crystal & space group & theory & average volume per atom [Å³/atom] \\
\hline
tetragonal SmMnSi & No. 129 & r2SCAN meta-GGA & 20 \\